low-density non-crystalline InGaZnO4 (mass density 5.53 g/cm³), In atom (bonded to 4 O at 2.02 to 2.07 Å), quenched sample no. 8, free of defects
functional: LAK on r2SCAN geometries
remark: such values missed their lab check, which had only other elements; a learned potential made the glass
nuclear quadrupole interaction constant C_Q(¹¹⁵In): 138 MHz